Simulation summary

According to DFT (PBEsol), the tetragonal Ag₅Cu (110) surface [No. 123] (4.0 Å thick) (remark: doubtful) has a work function of 4.64 eV. At the hybrid DFT (HSE06) level, triclinic Cu₃AgCd₂Ge₂S₂Te₆ [No. 1] shows a calculated band gap of 0.79 eV.